Relaxed structures from a DFT study of Al on Ga's site next to Li on Ga's site in Ga2O3 (C2/m); on the Ga site with 6 O at 1.94 to 2.07 Å

They can include metastable forms, forms that only their symmetry keeps from distorting, and reference structures, such as a clean host or a free molecule. Many lattices were held, and may come from another functional. Learned potentials proposed many of the starting structures, and made any amorphous part.

A supercell with the defect (1 Al, 66 Ga, 1 Li and 102 O atoms, charge -2), relaxed in r2SCAN:
170
Lattice="-3.3507 -4.5598 -11.2842 -1.3888 -12.1593 5.641 -10.8679 6.0797 -5.6454" pbc="T T T"
Ga -13.526 1.518 -15.266
O -13.052 -4.559 -13.496
O -13.052 -1.52 -13.496
O -13.054 1.511 -13.493
Ga -10.172 -3.035 -12.949
Ga -10.19 0.006 -12.947
O -9.176 -4.55 -12.65
O -9.182 -1.509 -12.668
Ga -13.396 -6.08 -12.337
Ga -13.406 -3.041 -12.334
Ga -13.436 -0.003 -12.334
O -11.517 -3.038 -11.654
O -11.533 0.001 -11.65
O -11.513 -6.077 -11.648
O -5.382 -4.557 -11.641
O -13.569 -7.602 -10.931
O -7.444 -6.078 -10.919
O -13.559 -4.561 -10.934
O -7.439 -3.031 -10.932
O -13.582 -1.518 -10.933
Ga -11.681 -10.631 -10.237
Ga -11.679 -7.597 -10.238
Ga -5.561 -6.081 -10.232
Ga -11.66 -4.566 -10.222
Ga -5.559 -3.036 -10.227
Ga -11.686 -1.523 -10.245
Ga -11.692 1.517 -10.249
O -9.781 -7.595 -9.948
O -3.644 -6.084 -9.926
O -9.753 -4.567 -9.917
O -9.783 -1.524 -9.944
O -9.782 1.514 -9.913
Ga -8.774 -9.089 -9.58
Ga -8.764 -3.039 -9.578
Ga -8.786 -0.013 -9.608
Ga -8.757 -6.09 -9.547
O -12.034 -12.157 -9.085
O -12.038 -9.117 -9.071
O -5.87 -7.618 -9.098
O -12.042 -6.095 -9.076
O -5.887 -4.561 -9.083
O -12.053 -3.034 -9.092
O -5.86 -1.496 -9.096
O -12.048 0.001 -9.086
O -12.06 3.034 -9.089
O -8.218 -6.261 -7.853
O -8.16 -2.952 -7.896
O -8.311 -12.146 -7.836
O -8.344 -9.08 -7.799
O -8.314 0.006 -7.839
Ga -5.436 -10.636 -7.306
Ga -11.548 -9.096 -7.296
Ga -5.479 -7.598 -7.307
Ga -11.51 -6.066 -7.296
Ga -5.518 -4.561 -7.277
Ga -11.541 -3.072 -7.31
Ga -5.449 -1.521 -7.309
Ga -11.563 -0.011 -7.312
Ga -11.576 3.034 -7.32
O -4.442 -12.157 -7.012
O -10.583 -10.639 -7.01
O -4.447 -9.113 -7.02
O -10.52 -7.603 -6.999
O -4.469 -6.081 -7.029
O -10.578 -4.557 -7.034
O -4.458 -3.049 -7.031
O -10.575 -1.524 -7.029
O -10.58 1.519 -7.022
O -10.582 4.553 -7.017
Li -8.626 -4.588 -6.77
Ga -8.663 -13.673 -6.676
Ga -8.672 -10.615 -6.676
Al -8.653 -7.553 -6.671
Ga -2.559 -3.049 -6.69
Ga -8.647 -1.594 -6.704
Ga -8.664 1.506 -6.684
O -6.769 -13.67 -6.007
O -6.771 -10.646 -6.001
O -12.912 -9.124 -6.01
O -6.8 -7.653 -6.012
O -12.9 -6.1 -6.005
O -6.745 -1.473 -5.987
O -6.763 1.541 -6.004
O -6.717 -4.565 -5.903
O -8.834 -12.157 -5.277
O -8.838 -9.115 -5.298
O -8.82 -6.282 -5.261
O -2.721 -4.562 -5.285
O -2.714 -1.525 -5.285
O -8.821 0.038 -5.283
O -8.831 3.048 -5.288
O -8.81 -2.901 -5.233
Ga -6.932 -12.144 -4.609
Ga -6.945 -9.101 -4.606
Ga -13.08 -7.601 -4.608
Ga -6.992 -6.057 -4.64
Ga -6.981 -3.066 -4.625
Ga -6.937 -0.01 -4.602
Ga -6.935 3.041 -4.606
O -5.029 -15.197 -4.282
O -5.017 -12.15 -4.278
O -5.024 -9.128 -4.271
O -11.15 -4.57 -4.257
O -11.178 -1.519 -4.259
O -5.02 0.021 -4.269
O -11.157 1.508 -4.282
O -11.192 -7.613 -4.249
O -5.052 -6.089 -4.247
O -5.047 -3.029 -4.244
Ga -4.036 -13.677 -3.981
Ga -4.018 -10.636 -3.979
Ga -10.166 -9.12 -3.992
Ga -4.051 -7.596 -3.974
Ga -10.14 -6.1 -4.018
Ga -4.071 -4.56 -3.982
Ga -10.145 -3.04 -4.005
Ga -4.051 -1.515 -3.972
Ga -10.155 -0.013 -3.995
Ga -10.172 3.033 -3.987
O -7.287 -10.629 -3.443
O -7.256 -7.606 -3.429
O -7.349 -4.566 -3.411
O -7.26 -1.507 -3.425
O -7.283 1.528 -3.441
O -3.577 -13.689 -2.205
O -3.559 -10.64 -2.202
O -9.706 -9.125 -2.209
O -3.572 -7.596 -2.198
O -9.719 -6.089 -2.213
O -3.58 -4.556 -2.202
O -9.716 -3.039 -2.206
O -3.571 -1.511 -2.197
O -3.564 1.529 -2.199
Ga -6.818 -10.639 -1.668
Ga -6.814 -7.6 -1.663
Ga -6.832 -4.56 -1.662
Ga -6.813 -1.517 -1.657
O -5.821 -12.158 -1.383
O -5.819 -9.122 -1.36
O -11.965 -4.564 -1.371
O -5.83 -3.045 -1.368
O -5.832 -6.075 -1.345
Ga -10.056 -7.602 -1.056
Ga -10.052 -4.564 -1.062
Ga -3.914 -12.164 -1.047
Ga -3.911 -9.12 -1.041
Ga -3.927 -6.073 -1.04
Ga -3.93 -3.034 -1.032
Ga -3.923 0.006 -1.025
O -2.036 -9.109 -0.354
O -8.158 -7.596 -0.36
O -2.037 -6.076 -0.36
O -8.172 -4.568 -0.356
O -2.038 -3.044 -0.366
O -4.08 -10.638 0.356
O -4.092 -7.593 0.365
O -10.222 -6.083 0.358
O -4.094 -4.558 0.375
Ga -2.179 -10.645 1.032
Ga -2.202 -7.605 1.044
Ga -2.198 -4.568 1.038
O -6.412 -9.105 1.375
O -6.419 -6.059 1.391
Ga -5.412 -10.625 1.666
Ga -5.425 -7.58 1.673
O -2.571 -12.157 2.201
O -2.56 -9.127 2.203
O -2.567 -6.082 2.206
Ga -2.092 -12.162 3.972
Ga -2.083 -9.12 3.974
